Calculated properties

ordered MgS₀.₅Se₀.₅ (space group P-4m2), -2.4% uniaxial strain along [001] | PET-MAD-S 1.6 (machine-learned potential) | average volume per atom: 24.4 Å³/atom
Eu3MgSe2Te2 (space group R3m) | PET-OMat-S (machine-learned potential) | average volume per atom: 29.9 Å³/atom
Cs₂Rb₂Mg₃CdP₄ (space group Fmm2) | DFT (r2SCAN) | highest phonon frequency at q = 0 for the cell used in the calculation: 322.2 cm⁻¹ | mixing enthalpy with respect to P4mm CsRbMg₂P₂ and P4mm CsRbCd₂P₂: -3.399 meV per atom
AgCa₂Br₅ (space group C2/c) | hybrid DFT (HSE06) | computed min. direct gap: 3.475 eV
Cs₃RbPb₄I₁₂ (space group Pm) | DFT-PBEsol | calculated density: 5.441 g/cm3 | mean NN distance: 3.288 Å | a: 10.39 Å | length of lattice vector b: 4.751 Å | c-axis length: 17.54 Å | angle between the a and c axes of the conventional cell: 90.09 degrees
Ti₅Ni₃ (space group P4/mmm) | MACE-MPA-0 (machine-learned potential) | elastic stiffness constant C44: 54.95 GPa | Poisson's ratio νH in the Hill approximation: 0.373 | polycrystalline longitudinal sound velocity: 5.601 km s⁻¹ | transverse acoustic velocity vT in polycrystalline form: 2.518 km s⁻¹ | Debye temperature from elastic constants: 346.9 K
Mg₃ZnSi₂O₈ (space group R-3m) | RPA@r2SCAN | enthalpy of formation: -2.89 eV/atom
ordered Mg₀.₄Cd₀.₆Te (space group R-3m) | DFT (r2SCAN) | density of states within about 0.2 eV of the Fermi energy: 0.249 states/eV per atom
RhPb₂ (space group I4/mcm), on the lattice of RhSn2 | HISS (remark: without LO-TO splitting) | maximum zone-center phonon frequency (no LO-TO splitting): 246 cm⁻¹
NaSnCl₃ (space group R3c) | mBEEF | enthalpy of formation: -1.51 eV/atom
Cd2Mg2STe3 (space group Pmm2) | DFT (LDA) | enthalpy of formation: -0.68 eV/atom
NaIrTe₂ (space group P6₃/mmc) | PBE0 | computed bandgap: 1.70 eV